Calculated properties

| Compound | Symmetry | Method | Calculated smallest direct band-gap energy Eg,dir [eV] |
|---|---|---|---|
| monoclinic Al2VO5 | No. 15 | HSE | 3.33 |